PET-OMAD-S (machine-learned potential) predicts that Sc<sub>3</sub>Zn<sub>4</sub>Si<sub>4</sub> [Immm] (under uniaxial strain of -2.4% in the [010] direction) has an E<sub>strain</sub> of 2.789 meV/atom and a uniaxial tensile stress (negative in compression) of -2.385 GPa.
DFT-r2SCAN gives Li<sub>2</sub>HgSiS<sub>2</sub>Se<sub>2</sub> [Fmm2] a bulk elastic modulus of 40 GPa.
MS-B86bl gives Gd<sub>2</sub>AgZn [P4/mmm] (-1% equibiaxial strain in (001)) a net spin moment of 3.76 μB per atom.
DFT (LDA) predicts that W<sub>2</sub>RuCo<sub>5</sub> [Amm2] (under uniaxial strain of +3% in the [010] direction) has an electronic DOS in a window of about ±0.2 eV centered on the Fermi energy of 0.927 states/eV per atom, an E<sub>strain</sub> of 13.41 meV/atom and a uniaxial tensile stress (negative in compression) of 11.75 GPa.